Calculated properties

Compound & Space group & System & Theory & Remark & Result \\
\hline
Ru3RhAl4 & I4/mmm & (100) surface, 4.2 Å film & HISS & doubtful: it includes the strain energy of another functional's geometry & specific surface energy 2.71 J/m2 \\
SmAgPb & P63mc & (10-10) surface, 8.5 Å film & PBEsol & doubtful & electronic density of states near the Fermi level (within about 0.2 eV) 3.865 states/eV per atom \\
Fe5Al8 & I-43m & Pd substituting for Al (12-fold site), 1 in 16 & PBEsol+DMFT & - & highest long-lived on-site d-electron moment in the paramagnetic (PM) phase 1.538 μ_B; largest equal-time local magnetic moment of any d shell 2.157 μ_B \\
cubic LiSr$_4$Fe$_3$O$_{12}$ & Im$\bar{3}$m & - & LDA & - & electronic density of states near the Fermi level (within about 0.4 eV) 0.415 states/eV per atom; maximum local spin moment 2.346 μ_B \\
Ti2WAl & P4/mmm & (110) surface, 4.6 Å film & r²SCAN & - & work function 4.45 eV \\
(110) tetragonal CuInSn$_2$ surface & P4/mmm & 11.3 Å film & HSE06 & - & electronic density of states near the Fermi level (within about 0.2 eV) 0.396 states/eV per atom \\
orthorhombic Zn$_4$S$_3$Se & Pmc2$_1$ & - & CAM-B3LYP & - & theoretical width of the largest electronic gap close to E$_F$ 5.662 eV; theoretical E$_{LUMO}$ − E$_{HOMO}$ 5.662 eV \\
tetragonal VSiTe & P4/nmm & free-standing 2D crystal, 1 layer & rMS-RPBEl & - & electronic density of states near the Fermi level (within about 0.2 eV) 0.589 states/eV per atom \\
monoclinic SrCa$_3$Hf$_4$O$_{12}$ & Pm & phosphorus-on-oxygen substitution (site 4 of 8), 1 in 24 & DSH & - & theoretical E$_{LUMO}$ − E$_{HOMO}$ 2.696 eV; net spin magnetisation per cell 1 μ_B; maximum local spin moment 0.497 μ_B \\
(10$\bar{1}$0) hexagonal Hf$_2$AlB$_6$ surface & P6/mmm & 9.2 Å film & HSE06 & - & theoretical E$_{gap}$ 0.00 eV \\
monoclinic N$_2$S$_3$Cl$_2$ & P2$_1$ & free-standing 2D crystal, 1 layer & HSE06+D3 & - & m$_e$* 0.79 m_e \\
(110) tetragonal Mo$_2$IrCo surface & P4/mmm & 7.6 Å film & HSE06 & - & electronic density of states near the Fermi level (within about 0.2 eV) 0.625 states/eV per atom \\